TaCo4 in I4/m by MS0 -> density of states within about 0.4 eV of the Fermi energy 0.730 states/eV per atom, spin polarization near E<sub>F</sub> -44.18 %, largest local spin magnetic moment μ<sub>spin</sub> 1.523 Bohr magnetons
NaHg11S12 in C2 by r2SCAN+rVV10 -> calculated maximum bandgap in the neighbourhood of the Fermi energy 1.439 eV, calculated energy separation between the highest filled and lowest empty states 0.000 eV
NaMnSi2O6 in C2/c, (110) surface, 12.6 Å film by r²SCAN -> specific surface energy 0.8 J m-2
ZnP<sub>2</sub>(1 0 0) slab in Pna2<sub>1</sub>, thickness t = 13.8 Å by WC (remark: doubtful: it includes the strain energy of another functional's geometry) -> specific surface energy 0.6 J m-2
D023 Ag<sub>3</sub>Mg by SCAN+rVV10 (remark: doubtful: it includes the strain energy of another functional's geometry) -> formation energy -0.2 eV atom⁻¹
RuScK<sub>2</sub>O<sub>6</sub> in Fm-3m, Ba atom occupying a K lattice site, 1/8 substitution by HSE06 (remark: doubtful: it includes the strain energy of another functional's geometry) -> ΔE<sub>sub</sub> -4.2 eV
Ag<sub>2</sub>IrY<sub>3</sub>(10-10) slab in P-3m1, thickness t = 17.1 Å by r²SCAN -> density of states within about 0.2 eV of the Fermi energy 0.704 states/eV per atom
ordered Mg<sub>0.5</sub>Hg<sub>0.5</sub>SiP<sub>2</sub> in I-4 by LDA -> formation energy -0.3 eV atom⁻¹